First-principles data

At the DFT-HSE06 level, wurtzite AlN alloyed with In and Gd at 4.17% and 4.17% of the cation sites, respectively (zero pressure, one Al44In2Gd2N48 SQS) (remark: the same calculation in r2SCAN+rVV10 missed its lab check) shows a thickness-mode electromechanical coupling coefficient kt² of 7.2 %. According to DFT-r2SCAN, wurtzite AlN alloyed with In at 16.7% of the cation sites ((0001) film, in-plane biaxial strain +3%, a single quasi-random Al40In8N48 configuration) (remark: the same calculation in r2SCAN+rVV10 missed its lab check) has a thickness-mode electromechanical coupling coefficient kt² of 11.9 %. According to DFT-PBEsol, wurtzite GaN alloyed with Sb at 4.17% of the cation sites (zero pressure, one Ga46Sb2N48 SQS) (remark: not checked against measurements; functionals disagree widely) has a thickness-mode electromechanical coupling coefficient kt² of 0.0 %. At the r2SCAN+rVV10 level, wurtzite ZnO alloyed with Be at 50% of the cation sites (zero pressure, one Zn24Be24O48 SQS) (remark: not checked against measurements; functionals disagree widely) shows a thickness-mode electromechanical coupling coefficient kt² of 2.1 %.